Simulation summary

| crystal | system | method | remark | ¹⁷O C_Q [MHz] | η (EFG) |
|---|---|---|---|---|---|
| glassy InGaZnO4 | O atom (bonded to 1 In, 1 Ga and 1 Zn; 2.42 Å from the defect) at interstitial H (charge +1; as a hydroxyl; nearest metals Ga at 2.6 Å, In at 2.6 Å, Zn at 2.6 Å, Zn at 2.9 Å and Ga at 3.2 Å) | DFT (r2SCAN) | such values missed their lab check; a learned potential made the glass; includes a lasting rearrangement of the glass | 5.41 | 0.28 |